Simulation summary

rhombohedral Cd3Al2Se6 (R3) by GGA-PBEsol -> direction-averaged hole mass mh (harmonic mean) 0.509 mₑ
tetragonal YScOS2 (P4/nmm) by r²SCAN (remark: doubtful: the gap is so narrow that the bands may be inverted) -> direction-averaged hole mass mh (harmonic mean) 0.920 mₑ